Calculated properties

* Rb3LiCa2F9 (space group P-3m1): r2SCAN meta-GGA net magnetic moment μ 0.07 μB/atom
* Ba3CrO5 (space group I4/mcm): r2SCAN+U n-type DOS effective mass 1.3 m_0, effective density of states for electrons at T = 300 K 3.6e+19 cm⁻³, energy offset of the next same-spin conduction band 0.74 eV, effective mass of holes 20 m_0, hole density-of-states effective mass 19 m_0, valence band effective density of states N_v at 300 K 2.1e+21 cm⁻³
* Y2Ni3PdGa4 (space group P-4m2): r2SCAN meta-GGA average Bader charge of Y 1.75 e, average Bader charge of Ni -0.73 e, average Bader charge of Pd -0.84 e, average Bader charge of Ga -0.12 e
* Ba2Pd (space group R3m): r2SCAN+rVV10 resistivity × MFP, worst axis 49.3 ×10⁻¹⁶ Ω m²
* C2H6AlBr3Te (space group Pbcm): r2SCAN+rVV10 mean Al Bader volume 5.9 Å^3, mean C Bader volume 12.2 Å^3, mean H Bader volume 6.3 Å^3, mean Te Bader volume 34.9 Å^3, mean Br Bader volume 40.6 Å^3
* Mg9Cu2Al3Si7 (space group P-6): r2SCAN meta-GGA real part of the dielectric function at 633 nm 17, imaginary dielectric function ε_2(633 nm) 25
* LiTl2MnF6 (space group I4/mmm): r2SCAN+U Mn atomic magnetic moment μ(Mn) 3.31 μ_B
* SnS2 (space group P6_3/mmc): HSE06 hybrid DFT calculated direct band gap 2.53 eV, calculated E_g (with SOC) 2.25 eV, calculated smallest same-k valence-to-conduction gap with SOC 2.52 eV [experiment: SnS2 (CdI2 type (C6), P-3m1): smallest direct gap = 2.88 eV (direct transition, optical absorption); SnS2 (CdI2 type, berndtite, P-3m1): band gap = 2.2 eV]
* MgCo2Sn4 (space group R-3m): r2SCAN meta-GGA imaginary dielectric function ε_2 (interband only) at 3 eV 15, imaginary dielectric function ε_2 (interband only) at 5 eV 8.8
* C4H10K2O12P4Zn2 (space group P-1): r2SCAN with spin–orbit coupling valence-band spin splitting Δ_v 0.00 meV, valence-band spin-splitting coefficient α 0.00 eV Å, magnitude of the conduction-band spin splitting 0.00 meV, CB spin-splitting coefficient α 0.00 eV Å
* Ca4IrCu (space group C2/c): r2SCAN meta-GGA plasma energy 2.62 eV, root mean square (RMS) electron velocity on the Fermi surface 3.71 ×10⁵ m/s, electrical resistivity times electron MFP 28.3 ×10⁻¹⁶ Ω m², smallest principal plasma frequency 2.37 eV, largest principal plasma frequency 3.05 eV, product of resistivity and electron mean free path along the most favourable axis 21.4 ×10⁻¹⁶ Ω m²
* ZrTi7Co5 (space group Imm2): r2SCAN meta-GGA plasma energy 1.41 eV, root mean square (RMS) electron velocity on the Fermi surface 1.00 ×10⁵ m/s, electrical resistivity times electron MFP 27.4 ×10⁻¹⁶ Ω m², smallest principal plasma frequency 1.24 eV, largest principal plasma frequency 1.49 eV, product of resistivity and electron mean free path along the most favourable axis 24.1 ×10⁻¹⁶ Ω m²